First-principles data

We ran r2SCAN on löllingite (iron diarsenide) and found that its net magnetization is 0.0 μ_B/atom.